First-principles data

Q: What does PBEsol give for a (11-20)-oriented surface of Ba2AgCu in R3m (4.6 Å thick)?
A: The surface energy per unit area is 0.55 J/m^2.

Task: estimate the HSEsol result for the (100) surface of MgZn2Al2 in I4/mmm (5.8 Å film) (remark: doubtful: it includes the strain energy of another functional's geometry).
Answer: surface energy per unit area 1.15 J/m^2

Task: estimate the r2SCAN result for a (0 0 1)-oriented surface of Sr8Ca in I4/mmm (11.8 Å thick).
Answer: surface energy per unit area 0.38 J/m^2

Task: estimate the HSE06 result for the (100) surface of In3Ga2Sn2 in C2/m (10.2 Å film) (remark: doubtful: it includes the strain energy of another functional's geometry).
Answer: surface energy per unit area 0.45 J/m^2

Task: estimate the HSE06 result for a (1 0 0)-oriented surface of Sc2Pd2Ag in P4/mbm (14.7 Å thick) (remark: doubtful: it includes the strain energy of another functional's geometry).
Answer: surface energy per unit area 1.40 J/m^2

Q: What does HSE06 give for a (1 0 0)-oriented surface of Ti2NbGe2 in P4/mbm (6.8 Å thick) (remark: doubtful: it includes the strain energy of another functional's geometry)?
A: The surface energy per unit area is 2.52 J/m^2.

Q: What does HSE06 give for the (11-20) surface of Y4SnC2Bi in P-6m2 (5.4 Å film) (remark: doubtful: it includes the strain energy of another functional's geometry)?
A: The surface energy per unit area is 1.30 J/m^2.

Task: estimate the HSE06 result for a (1 0 0)-oriented surface of ZrAu2 in I4/mmm (8.9 Å thick) (remark: doubtful: it includes the strain energy of another functional's geometry).
Answer: surface energy per unit area 1.89 J/m^2

Task: estimate the LDA result for the (110) surface of HfZrAuAg in P4mm (12.2 Å film) (remark: doubtful: it includes the strain energy of another functional's geometry).
Answer: surface energy per unit area 1.77 J/m^2

Q: What does r2SCAN give for the (100) surface of Rh3Pd in I4/mmm (7.6 Å film)?
A: The surface energy per unit area is 2.36 J/m^2.

Q: What does PBEsol give for a (0 0 1)-oriented surface of AuAg in Pmma (10.0 Å thick)?
A: The surface energy per unit area is 1.01 J/m^2.

Task: estimate the PBEsol result for a (1 0 0)-oriented surface of Ra2TeF2 in I4/mmm (8.9 Å thick).
Answer: surface energy per unit area 0.69 J/m^2